{"compound": "(110) face of GaSb with no adsorbed species", "system": "recoil ejection of Sb from the surface, kick along the outward normal to the Sb atom, which has 3 Sb-Ga bonds to the surface and is outermost, 1.58 nm² cell at 0 K, one trajectory after a recoil of 7.927 eV", "method": "r²SCAN molecular dynamics", "local magnetic moment in the atomic spheres of the Sb at 159.54 fs [μ_B]": 0.95, "local magnetic moment in the atomic spheres of the Sb at 207.54 fs [μ_B]": 1.06}